Calculated properties

Within rVV10, InSeF in C2/m is found to have a bulk modulus of 29 GPa.